{"compound": "TaNbW5Mo", "space_group": "R3m", "system": "-0.8% biaxial strain in the (0001) plane", "method": "SevenNet-l3i5 (machine-learned potential)", "strain energy Es [meV per atom]": 2.273, "mean in-plane normal stress in the tension-positive convention [GPa]": -2.758}
{"compound": "ZrSiC2", "space_group": "Cm, No. 8", "system": "under uniaxial strain of -2% in the [001] direction", "method": "PET-MAD-S 1.6 (machine-learned potential)", "strain energy Es [meV per atom]": 5.473, "σ (uniaxial, tension positive) [GPa]": -7.030}
{"compound": "copper tin sulfide (Cu2SnS3)", "space_group": "Cm, No. 8", "system": "Cm atomic arrangement", "method": "LAK", "remark": "doubtful: it includes the strain energy of another functional's geometry", "energy relative to the ordered Cc structure [meV per atom]": 79.46}
{"compound": "ordered Ge0.25Si0.75O2", "space_group": "C2/m, No. 12", "system": "(100) in-plane biaxial strain of -1%", "method": "SCAN", "calculated band gap [eV]": 4.81}
{"compound": "PbSi3Ge4", "space_group": "Amm2, No. 38", "system": "+4.5% shear deformation between [001] and [010]", "method": "B3LYP", "remark": "doubtful: the step to a band edge, which was taken from another method's bands, may not hold here", "calculated band gap [eV]": 0.00}
{"compound": "yttrium scandium indium nitride (YSc2InN4)", "space_group": "I-4m2, No. 119", "method": "PBE", "hole effective mass (harmonic mean over directions) [m₀]": 0.405, "G_Hill [GPa]": 116.9, "Young's modulus E in the Hill approximation [GPa]": 286.4, "C11 [GPa]": 304.3, "C12 [GPa]": 105.1}
{"compound": "Co-Cu compound CoCu", "space_group": "R-3m, No. 166", "method": "MEAM (force field)", "incompressibility [GPa]": 197}
{"compound": "tungsten sulfide (WS2)", "system": "freestanding sheet", "method": "PBEsol", "calculated band gap [eV]": 1.95}
{"compound": "B2 ScRu", "space_group": "Pm-3m, No. 221", "system": "at 4 GPa", "method": "PBE", "remark": "without LO-TO splitting", "highest phonon wavenumber at q = 0 (without LO–TO splitting) [cm-1]": 219}
{"compound": "Fe-Co-Pt compound Fe2CoPt", "space_group": "Amm2, No. 38", "system": "under uniaxial strain of +3% in the [001] direction", "method": "MACE-MPA-0 (machine-learned potential)", "strain energy Es [meV per atom]": 4.861, "σ (uniaxial, tension positive) [GPa]": 4.104}
{"compound": "Mg3S2Se", "space_group": "P3m1, No. 156", "method": "r2SCAN", "remark": "without LO-TO splitting", "highest phonon wavenumber at q = 0 (without LO–TO splitting) [cm-1]": 377}
{"compound": "iridium cobalt nickel silicide (Ir2CoNi5Si8)", "space_group": "Pm, No. 6", "system": "(001) in-plane biaxial strain of +4.5%", "method": "PET-OMat-S (machine-learned potential)", "average volume per atom [A^3/atom]": 13.3}